crystal	system	theory	remark	piezoelectric modulus e$_{33}$ [C/m²]	piezoelectric modulus e$_{31}$ [C/m²]	piezoelectric modulus e$_{15}$ [C/m²]	piezoelectric modulus e$_{31}$,f of a laterally clamped film [C/m²]
ZnO in the wurtzite structure	single-domain (0001) epitaxial film, +1% in-plane biaxial strain	r2SCAN meta-GGA	not checked against measurements	1.40	-0.56	-0.46	-1.32